Computed values

free-standing wz-ZnO(10-10) (bulk space group P6_3mc, thickness of 8 cation layers), clean surface by r2SCAN+rVV10 (remark: not checked against measurements) → surface excess stress parallel to the cell edge of length 3.23 Å (positive values indicate tension) -1.46 N/m, diagonal component of the surface stress tensor perpendicular to the 3.23 Å lattice vector (tension taken as positive) -1.13 N/m, abs. shear surface stress (along the 3.23 Å cell axis) 0.00 N/m